First-principles data

Calculations on MeOH adsorbed on dried amorphous SiO2, with strained, exposed Si and 1.4 free OH per nm² (molecular adsorption, coverage 0.69 nm⁻²) with r²SCAN+rVV10 (remark: one small patch, and a learned potential made the glass; the surface is metastable, as it has a lower form) yield a minimum O-Si distance between adsorbate O and surface Si of 1.84 Å, a maximum adsorption-induced C–O bond length change of 0.039 Å, a maximum adsorption-induced O–H bond length change of 0.012 Å and a maximum adsorption-induced C–H bond length change of -0.009 Å.

With rev-vdW-DF2, we obtain for adsorbed CH3O on the Si-terminated (011) facet of IrSi (axes chosen so that b < a < c) a nearest surface Si distance from adsorbate O of 1.65 Å, a C-H bond length of the adsorbed species of 1.10 Å and a C-O bond length of the adsorbed species of 1.43 Å.